Within DFT (PBEsol), a neutral Se vacancy in PtSeTe in P21/m (24-atom cell) is found to have a mean outward shift of the defect site's first shell of neighbours of 0.045 Å and a largest shift of a host atom of 0.099 Å.
Within DFT (r2SCAN), a neutral O-site vacancy (next to 1 Ir and 5 Li) in triclinic Li3IrO4 in P-1 (32-atom host supercell) is found to have a mean outward shift of the defect site's first shell of neighbours of 0.205 Å and a largest shift of a host atom of 0.289 Å.
Within DFT (r2SCAN), a neutral W vacancy (site 2 of 2) in TaW4N5 in P-6m2 (40-atom cell) is found to have a mean outward shift of the defect site's first shell of neighbours of 0.020 Å and a largest shift of a host atom of 0.170 Å.
A neutral In-on-Mg antisite in MgInBr3 in Pnma (40-atom cell) was studied in DFT (r2SCAN), where its mean outward shift of the defect site's first shell of neighbours equals 0.186 Å and its largest shift of a host atom equals 0.412 Å.
A neutral Mg-site vacancy (next to 1 S and 3 Te) in trigonal Mg2Zn2S3Te in P3m1 (32-atom host supercell) was studied in DFT (r2SCAN), where its mean outward shift of the defect site's first shell of neighbours equals -0.216 Å and its largest shift of a host atom equals 0.282 Å.
Within DFT (r2SCAN), a neutral Al-site vacancy (site 1 of 3) in rhombohedral Ca2YAl9 in R-3m (48-atom host supercell) is found to have a mean outward shift of the defect site's first shell of neighbours of -0.001 Å and a largest shift of a host atom of 0.031 Å.
A neutral Zn-site vacancy (next to 2 Rh and 10 Zn) in cubic RhZn7 in Fm-3m (32-atom host supercell) was studied in DFT (r2SCAN), where its mean outward shift of the defect site's first shell of neighbours equals -0.038 Å and its largest shift of a host atom equals 0.094 Å.
A neutral Ge-site vacancy in tetragonal Cu9Zn2Ge in P4/mmm (48-atom host supercell) was studied in DFT (r2SCAN), where its mean outward shift of the defect site's first shell of neighbours equals -0.039 Å and its largest shift of a host atom equals 0.068 Å.